Calculated properties

DFT (PBEsol) run on YCoMn (space group Pmma) finished: density = 6.670 g/cm^3, mean nearest-neighbour (NN) spacing = 2.410 Å, lattice parameter a = 3.658 Å, unit-cell parameter b = 4.210 Å, lattice parameter c = 6.555 Å, average nearest-neighbor distance at the 3-coordinate Co site = 2.170 Å